First-principles data

Task: estimate the a mean-field microkinetic model on RPBE//rev-vdW-DF2 (worse than guessing on published processes) result for the thermal ALD cycle NbF₅ → purge → Si₂H₆ → purge for NbSi₂ on the Si-terminated (101̄2) surface of NbSi₂ (doses: 10 Pa for 2 s then 100 Pa for 10 s, with 5 s purges) (remark: this model missed its lab check; saturation is unsure, as dense layers rebuild the surface; no growth of NbSi2; that may be false, as this functional puts deposition too far uphill).
Answer: net growth per cycle (GPC) of Nb at 400 °C 0.00 atoms/nm² and net growth per cycle (GPC) of Si at 400 °C 0.00 atoms/nm²